DFT results

gas-phase ion-pair formation e⁻ + SiEt(NMe2)2 → SiEt(NMe2)⁻ + NMe2⁺ (rearranged) + e⁻
functional: B2GP-PLYP-D3(BJ)//ωB97X-D3(BJ)
remark: not checked against measurements
Eth (thermochemical, 0 K): 8.14 eV

amorphous SiOₓ with x = 1.5 (modelled as Si44O66), one HF molecule, at one cell's bottleneck, in a ring of 8 Si and 7 O atoms, centred 1.81 Å from the nearest atom of the undisturbed glass, closest contact H to O 1.68 Å
functional: transition-state theory on r²SCAN+rVV10
remark: not checked against measurements; the glass is a bond-switching model; uncertain by an order of magnitude or more; a real film may be far more permeable
base-10 logarithm of the gas permeability of that cell in mol/(m·s·Pa) at 200 °C in the dilute limit: -20.1
base-10 logarithm of the gas permeability of that cell in mol/(m·s·Pa) at 400 °C in the dilute limit: -18.5
base-10 logarithm of the gas permeability of that cell in mol/(m·s·Pa) at 900 °C in the dilute limit: -16.8

2×1-reconstructed 3C-SiC(001) surface, otherwise fully H-terminated, reaction CH3* → CH2* + H* (decomposition of an adsorbed fragment; the group's H moves to a surface Si atom that is bonded to its site) at the two atoms of one dimer (Si-CH3 and bare Si), periodic surface cell, 1.52 nm²
functional: ωB97M-V//r²SCAN+rVV10
remark: not checked against measurements
reaction energy: 0.56 eV

bare Si₀.₅Ge₀.₅(100) in the p(2×2) buckled-dimer reconstruction, Ga atom (in C4H10Ga; bonded to 2 C, and to Ge of the surface) of reacted GaEt3 (split into C4H10Ga (on Ge) and C2H5 (on Si)), adsorbate coverage of 0.82 per nm²
functional: PBEsol ΔSCF on r²SCAN+rVV10 geometries
remark: its lab check passed, but had no case like this; one random arrangement of the alloy; its calibration, in a metal, may not carry over; other products may be lower
binding energy Eb of the gallium 2p3/2 level with respect to the vacuum level of the surface without adsorbates (calibrated to one measured line): 1121.72 eV